* PrAsO3 (P2_1/c, #14): r²SCAN+rVV10 energy of formation -2.66 eV per atom
* Ta3Ru5B2 (P4/mbm, #127): r2SCAN shear modulus 173 GPa, Young's modulus 437 GPa
* ScZr9Al2 (P4/mmm, #123): r2SCAN shear modulus 47 GPa, Young's modulus 122 GPa
* Lu3TlC (Pm-3m), (210) surface: r2SCAN surface energy 1.78 J/m²
* Mg3BN3 (P63/mmc): PBEsol energy of formation -0.90 eV per atom
* LaBi3Te6 (P2_1/m, #11): HSE06 calculated least direct gap 1.15 eV, calculated band gap with spin-orbit coupling 0.25 eV, density 7.03 g/cm³, energy above competing phases 17 meV/atom
* GdCo3Ga2 (P6/mmm, #191): r2SCAN calculated band gap 0.00 eV
* NaUCl6 (R3, #146): r²SCAN+rVV10 calculated band gap 1.72 eV